First-principles data

orthorhombic GaIrSe [Pmn21, orthorhombic] was studied in DFT (r2SCAN), where its net moment equals 0.00 μB/atom.

orthorhombic Cs2F5Mn [Cmc21, orthorhombic] was studied in PBE+U (remark: the magnetic order is undecided), where its net moment equals 0.50 μB/atom.

monoclinic BFe4 [P21/c, monoclinic] was studied in DFT (r2SCAN), where its net moment equals 2.00 μB/atom. Experiment gives BFe4 (amorphous) a saturation moment per atom of 1.6 μB (approximate value, per Fe atom).

Pb2O(SeO4) [C2/m] was studied in DFT (r2SCAN), where its net moment equals 0.00 μB/atom.

cubic As4In3Mn [P-43m, cubic] was studied in DFT (PBE), where its net moment equals 0.50 μB/atom.

monoclinic FeS2Tl [C2/m, monoclinic] was studied in DFT (PBE), where its net moment equals 0.00 μB/atom.

Within DFT (PBE), tetragonal BeCuEuSi2 [P4/nmm, tetragonal] is found to have a net moment of 0.00 μB/atom.

Within DFT (PBE), rhombohedral ordered Ta1.5Nb1.5Sn [R32, rhombohedral] is found to have a net moment of 0.00 μB/atom.

BeSiAsP [I212121] was studied in DFT (r2SCAN), where its net moment equals 0.00 μB/atom.

tetragonal LiMg2N2Na [P4/nmm, tetragonal] was studied in DFT (r2SCAN), where its net moment equals 0.00 μB/atom.

BiGaO3 [Cm] was studied in rev-vdW-DF2, where its net moment equals 0.00 μB/atom.

Within DFT (r2SCAN), orthorhombic Cu4Fr5O9 [Immm, orthorhombic] is found to have a net moment of 0.00 μB/atom.